Calculated properties

[RPBE] Pd6B in C2/c, no. 15, (101)-oriented surface: surface energy = 1.21 J/m2
[DFT (r2SCAN)] Hf4Rh5Ir in C2/m, no. 12, (010)-oriented surface: surface energy = 2.29 J/m2
[DFT (r2SCAN)] HfNb2Mo in Immm, no. 71, (011)-oriented surface: surface energy = 2.41 J/m2
[r2SCAN+rVV10] CdSiAsP in Cc, (001) surface: surface energy = 0.85 J/m2
[r2SCAN+rVV10] InSbTe3 in R3m, (11-20) surface: surface energy = 0.43 J/m2
[DFT (r2SCAN)] Hf2ON2 in P1, no. 1, (11-3)-oriented surface: surface energy = 1.49 J/m2
[r2SCAN+U+rVV10] Ni3Fe2(SeO3)6·2H2O in P-1, no. 2, (001)-oriented surface: surface energy = 0.32 J/m2
[DFT (r2SCAN)] Sr8Ga8O19 in Cm, no. 8, (041)-oriented surface (remark: may be polar): surface energy = 1.10 J/m2
[r2SCAN+rVV10] CuC6O4N6H4 in C2/m, no. 12, (100)-oriented surface: surface energy = 0.18 J/m2
[DFT (r2SCAN)] BiCu8Ga7O16 in C2/m, no. 12, (20-1)-oriented surface: surface energy = 0.57 J/m2
[r2SCAN+rVV10] La2GdO3 in P-3m1, no. 164, (10-11)-oriented surface: surface energy = 1.25 J/m2
[DFT (r2SCAN)] Sc6Ga2N in Fm-3m, no. 225, (100)-oriented surface: surface energy = 1.29 J/m2
[DFT (r2SCAN)] HfRh6SiP3 in P-6, (10-11) surface: surface energy = 1.73 J/m2
[r2SCAN+rVV10] ordered Mg0.5Hg0.25Cd0.25S in P-4m2, no. 115, (001)-oriented surface: surface energy = 0.37 J/m2
[DFT (r2SCAN)] AlSiCN in Pmn21, no. 31, (100)-oriented surface: surface energy = 2.59 J/m2
[DFT-PBEsol] Ga2AsSe in P4/mmm, (101) surface: surface energy = 0.48 J/m2
[DFT (r2SCAN)] Hf5ZrN6 in C2/m, (101) surface: surface energy = 1.63 J/m2
[r2SCAN+rVV10] NaAu2Sb2 in C2/m, no. 12, (111)-oriented surface (remark: perhaps lowered by a distortion): surface energy = 0.56 J/m2
[r2SCAN+U] HgMnTeO6 in P312, no. 149, (0001)-oriented surface: surface energy = 0.69 J/m2
[DFT (r2SCAN)] BaPtAuSn2 in P4/nmm, no. 129, (112)-oriented surface: surface energy = 0.74 J/m2
[DFT (r2SCAN)] hexagonal Laves phase MgIr2, (10-13)-oriented surface: surface energy = 2.02 J/m2
[DFT (r2SCAN)] Cu3As in P63/mmc, (11-22) surface: surface energy = 0.81 J/m2
[DFT (r2SCAN)] Ba6RhPt2 in Pnnm, no. 58, (101)-oriented surface: surface energy = 0.38 J/m2
[r2SCAN+rVV10] KZrS2 in R-3m, (10-14) surface: surface energy = 0.49 J/m2